Calculated properties

crystal	space group	system	functional	remark	result
capture of a free electron by vapor-phase ZrCl3(NSi2H6) with dissociation to ZrCl3⁻ + NSi2H6	-	-	r²SCAN-D4//ωB97X-D3(BJ)	not checked against measurements; a ground state's spin is unsure	0 K thermochemical threshold energy 3.15 eV
gas-phase reaction MoBr3 → MoBr2 + Br	-	-	a collision-limit estimate on ωB97M-V//PBE0-D3(BJ) with Lindemann falloff	not checked against measurements	decadic logarithm of the maximum rate coefficient in s⁻¹ at 300 °C in 100 Pa of N2 -14.6
gaseous PF2	-	name: phosphorus difluoride	ωB97M-V//ωB97X-D3(BJ)	-	P 3p character of the excess-electron orbital in the relaxed anion 86 %; F 2p character of the excess-electron orbital in the relaxed anion 11 %; RMS radius of the excess-electron orbital in the relaxed anion 1.7 Å
Al/F co-doped o-HfO2 (nonpolar Pbcn, Al on 6.25% of cation sites, F on 3.12% of anion sites)	-	stress-free, one quasi-random Hf30Al2O62F2 cell	HSE06 on r²SCAN+rVV10 geometries	not checked against measurements	calculated energy band gap (counting any defect levels) 6.43 eV
reaction Al(CH3CH(CH2)CH3)2(N(CH3)2)* → Al(CH3CH(CH2)CH3)2* + N(CH3)2* on Al-terminated Al3Ta(110)	-	-	rev-vdW-DF2	-	Al-N bond length in the transition state (breaking bond) 3.01 Å; imaginary frequency of the transition state (magnitude, rigid slab) 163 1/cm; net Bader charge of the adsorbate at the transition state -1.21 e; change in forward activation energy on including zero-point energy -0.04 eV
bare Ru(0001) surface	-	reaction SiH2(NEt2)2 → SiH2(NEt2)2* (between the inhibitors; SiH2(NEt2)2 = bis(diethylamino)silane) at a full inhibitor layer of (dimethylamino)trimethylsilane (bound by SiMe3(NMe2) → SiC5H14N* + ½ H2; 1.9 per nm²), 1.57 nm² cell	rev-vdW-DF2//r²SCAN+rVV10	not checked against measurements; the inhibitors move aside, over an unknown barrier; the top may be a constrained point on the way into the layer	apparent barrier (transition state vs. separated reactants) 0.22 eV; reaction barrier from the adsorbed state 0.69 eV
bare W(110)	-	TiCl4 adsorbed, 1.13 nm² cell	r²SCAN+rVV10	-	adsorption energy of the intact molecule, negative when bound -3.78 eV
polar Pca2₁ ZrO2 with anion-site N at 6.25% and charge-compensating O vacancies at 3.12% of the O sites	-	stress-free, Zr32O58N4 cell, single domain, axis 1 the long one and 3 along the polarization as counted from fluorite	r2SCAN	not checked against measurements; the polar phase is strongly distorted; a more distorted form of the stress-free polar phase is lower	elastic constant C44 73 GPa; elastic constant C55 66 GPa; elastic constant C66 93 GPa
In-Ga-Zn oxide (amorphous, 3:2:1 metal atomic ratio)	-	O atom (of a hydroxyl; neighbours In at 2.04 Å (which has 5 O), In at 2.16 Å (6 O); H at 0.984 Å; 0.98 Å from the defect) at interstitial H (charge -1; as a hydroxyl; nearest metals In at 2.6 Å, In at 2.7 Å, In at 2.9 Å, In at 2.9 Å and Ga at 3.2 Å)	r²SCAN ΔSCF	a learned potential made the glass; it may ionize in a larger cell; metals trap two of the electrons, and in HSE06 such forms are almost never as stable as charge +1; without the cell's charged background, about 0.2 eV higher per unit of positive charge	O 1s XPS binding energy shift vs. the mean over O atoms in the defect-free film 1.28 eV
clean (100)-oriented TiN surface	-	tricarbonyl(trimethylenemethane)ruthenium adsorbed on a full inhibitor layer of pyridine (bound by pyridine → C5H4N* + ½ H2; 4.5 per nm²), 1.78 nm² cell	r²SCAN+rVV10	not checked against measurements; its electronic state is in doubt	adsorption energy of the intact molecule, negative when bound -0.42 eV
polar orthorhombic (Pca21) HfO2 with Y on 6.25% of the cation sites, Ce on 3.12% of the cation sites and compensating vacancies on 1.56% of the O sites	-	stress-free, one quasi-random Hf29Y2CeO63 cell, uniform polarization reversal with the polar and spacer layers swapping roles	PBEsol	the same calculation in r2SCAN+rVV10 missed its lab check; another path to the same state is lower; real films switch at far lower fields	theoretical intrinsic coercivity from the steepest slope of the polarization-reversal path, forward 16.1 MV/cm; intrinsic switching field from the maximum slope of the energy path, backward 12.3 MV/cm
reaction MoCp(NH)* → Mo(NH)* + (Cp)* on Mo/N-terminated β-Mo2N(001)	-	-	harmonic transition-state theory on optB88-vdW//rev-vdW-DF2	the same calculation in rev-vdW-DF2 missed its lab check on barriers; the saddle has no imaginary mode on a rigid slab; close to its periodic image, so may depend on the cell's size; a much lower path may exist; DFT didn't follow the whole path	log10(k_1/s⁻¹), forward step, T = 200 °C -5.7; log10(k_1/s⁻¹), forward step, T = 300 °C -2.5; log10(k_1/s⁻¹), forward step, T = 400 °C -0.3
tetragonal SnO2 (P42/mnm) with 6.25% of the Sn atoms replaced by Mo (1.7×10²¹ cm⁻³)	-	periodic array of neutral dopants, at the undoped r2SCAN lattice, no spin-orbit coupling	LAK on r²SCAN geometries	not checked against measurements	calculated mean energy of the second-lowest majority-spin Mo d level in the gap (above the valence band edge) 2.11 eV; calculated bottom of the second-lowest majority-spin Mo d level in the gap (above the valence band edge) 2.07 eV; calculated top of the second-lowest majority-spin Mo d level in the gap (above the valence band edge) 2.16 eV; filling of the second-lowest majority-spin Mo d level in the gap 100 %; share on Mo of the second-lowest majority-spin Mo d level in the gap 71 %
gas-phase reaction Zr(OMe)4(NH3) → Zr(OMe)4 + NH3	-	-	a collision-limit estimate on ωB97M-V//PBE0-D3(BJ)	not checked against measurements	maximum possible log10 k∞ at 200 °C, k∞ in s⁻¹ 10.4; maximum possible log10 k∞ at 300 °C, k∞ in s⁻¹ 11.3; maximum possible log10 k∞ at 400 °C, k∞ in s⁻¹ 12.0
CH3NCH(a) → CH3NC(a) + H(a) on the (110) face of CsCl-prototype RuSi terminated by both Ru and Si	-	-	rev-vdW-DF2	-	C-H bond length in the transition state (breaking bond) 1.61 Å; imaginary frequency of the transition state (magnitude, rigid slab) 703 1/cm; net Bader charge of the adsorbate at the transition state -1.02 e; change in forward activation energy on including zero-point energy -0.15 eV
gaseous Ge(SiCl3)Cl3⁻	-	doublet, anion of: trichloro(trichlorosilyl)germane	ωB97X-D3(BJ)	-	q_Hirshfeld(Ge) 0.13 e; Hirshfeld charge on the trichlorosilyl ligand -0.24 e; lowest Hirshfeld charge on a terminal Cl atom bonded to the central Ge -0.33 e; highest Hirshfeld charge on a terminal Cl atom bonded to the central Ge -0.24 e; Hirshfeld atomic spin population of germanium 0.46; Hirshfeld spin population on the trichlorosilyl ligand 0.07
Mg-Si co-doped wurtzite AlN with 4.17% Mg and 4.17% Si on the cation sites	-	stress-free, one quasi-random Al44Mg2Si2N48 cell, single domain	PBEsol	not checked against measurements	elastic constant C11 371 GPa; elastic constant C12 134 GPa; elastic constant C13 106 GPa; elastic constant C33 348 GPa; elastic constant C44 109 GPa
Cu	Fm-3m	randomly placed interstitial C atoms, 2.9 per 100 lattice sites	PBEsol	-	typical C–C nearest-neighbor distance 4.31 Å; typical d_NN(C→Cu) 1.89 Å; typical Cu–Cu nearest-neighbor distance 2.49 Å
wurtzite AlN with Sc on 33.3% of the cation sites	-	(0001) film at 0% biaxial strain, one quasi-random Al32Sc16N48 cell	r2SCAN	not checked against measurements	c-axis longitudinal speed of sound under open-circuit conditions 8.85 km s⁻¹
the gas-phase dissociative electron attachment e⁻ + ZrCl(OH) → Zr(OH) + Cl⁻	-	-	r²SCAN-D4//ωB97X-D3(BJ)	not checked against measurements; a ground state's spin is unsure	0 K thermochemical threshold energy 1.85 eV
a Si dangling bond (backed by two Si and one O) near the interface of HfO2/SiO2 on Si(001)	-	0.5 Å into the Si from interface 4, the lower (001) face of Si against SiO2, total charge -1, reaction: Si-H + H in a bond of the channel → bare Si + H2	r²SCAN + transition-state theory with a kT/h prefactor	one path at one site in one model; the bonds that change differ from those named; the same calculation in HSE06 missed its lab check	log10 of the zero-point-energy-corrected forward reaction frequency in Hz (s⁻¹) at 125 °C -3.3; log10 of the zero-point-energy-corrected forward reaction frequency in Hz (s⁻¹) at 400 °C 3.6
pair of neutral Se and Cd atoms in vacuum	-	lowest electronic state found, relative to the separate atoms	scalar-relativistic MP2	not checked against measurements	interaction potential at an internuclear distance of 1.4 Å 28.25 eV; interaction potential at an internuclear distance of 1.5 Å 17.68 eV; interaction potential at an internuclear distance of 1.6 Å 10.76 eV; interaction potential at an internuclear distance of 1.8 Å 3.269 eV; interaction potential at an internuclear distance of 2 Å 0.229 eV; interaction potential at an internuclear distance of 2.2 Å -0.769 eV
gaseous [(InI3)2]⁻	-	doublet, anion of: indium triiodide dimer	ωB97X-D3(BJ)	-	lowest Hirshfeld spin population among the iodine atoms 0.00; maximum Hirshfeld spin population ρ_s(I) 0.19
In-Ga-Zn oxide (amorphous, 5:1:3 metal atomic ratio)	-	Ga atom (neighbours O at 1.89, 1.89, 1.99 and 2.02 Å; H at 1.71 Å; nearest metal In at 3.01 Å; 1.71 Å from the defect) at an O vacancy holding one H (charge +1; as H on metal; the missing O was bonded to 1 Ga and 2 Zn; nearest metals Ga at 1.8 Å, Zn at 2.0 Å, Zn at 2.3 Å, Zn at 2.9 Å and Zn at 3.2 Å)	r2SCAN	such values missed their lab check; a learned potential made the glass	⁷¹Ga QCC (C_Q) -6.6 MHz; electric field gradient asymmetry parameter 0.73